| crystal | symmetry | system | theory | remark | total reaction energy per atom removed [eV] |
|---|---|---|---|---|---|
| bulk AlF₃ crystal | R-3c | etch reaction AlF3(s) + 2 H2(g) → AlH2F(g) + 2 HF(g) | rev-vdW-DF2//r2SCAN+rVV10 | only r2SCAN+rVV10 has a lab check's verdict | 6.12 |
| fluorinated α-Al2O3(0001), with 10.2 F per nm² | - | reaction Al* + 3 F* + 2 CH3OH(g) → Al vacancy + AlF(OCH3)2(g) + 2 HF(g) at a top Al atom (originally bonded to 3 F and 3 O), in a rebuilt form of the surface, 1.37 nm² cell | RPBE//r2SCAN+rVV10 | r2SCAN+rVV10 missed its lab check on which materials etch; the starting site has a lower form; the surface has many rebuilt forms, and lower ones may exist | 3.92 |
| bulk ZrF4 | C2/c | etch reaction ZrF4(s) + 3 H2(g) → ZrH3F(g) + 3 HF(g) | ωB97M-V//r2SCAN+rVV10 | only r2SCAN+rVV10 has a lab check's verdict | 9.34 |